First-principles data

the interface between crystalline AuTa and a-HfO2, with 2 O/nm² at the interface was studied in r2SCAN with HSE06 band edges (remark: a learned potential made the glass; doubtful), where its hole barrier equals 3.712 eV.
the interface between Ni3Cr and a-ZrO2 was studied in r2SCAN with HSE06 band edges (remark: a learned potential made the glass; doubtful), where its hole barrier equals 3.51 eV.
Si(111) covered by CaF2 was studied in r2SCAN with HSE06 band edges (remark: doubtful; this method failed its lab check), where its hole barrier equals 6.94 eV.
Within r2SCAN with HSE06 band edges, the interface between crystalline ZrC and a-HfO2, with 7 O/nm² at the interface (remark: a learned potential made the glass; doubtful) is found to have a hole barrier of 4.229 eV.
4H-SiC covered by a-Y0.8Si0.2O1.16N0.29 was studied in r2SCAN with hybrid band edges (remark: a learned potential made the glass), where its hole barrier equals 0.933 eV.
Within r2SCAN with HSE06 band edges, the interface between Y3Zr and a-SiO2 (remark: a learned potential made the glass; doubtful) is found to have a hole barrier of 5.954 eV.
GaN covered by a-GeO2 was studied in r2SCAN with hybrid band edges (remark: a learned potential made the glass), where its hole barrier equals 2.41 eV.
the interface between crystalline MoAlC2 and a-HfSiO4, with 2 O/nm² at the interface was studied in r2SCAN with HSE06 band edges (remark: a learned potential made the glass; doubtful), where its hole barrier equals 4.776 eV.